r2SCAN+rVV10//rev-vdW-DF2 run on CHCCHCCCHCO adsorbed on Ru(10-11) (remark: the same calculation in rev-vdW-DF2 missed its lab check) finished: ΔE_f (vs. CH₄(g), H₂O(g), H₂(g)) = 6.87 eV
r2SCAN-D4//ωB97X-D3(BJ) run on gaseous CClI, name: chloroiodomethylene finished: singlet–triplet splitting ΔE_ST (triplet minus singlet, no ZPE) = 0.32 eV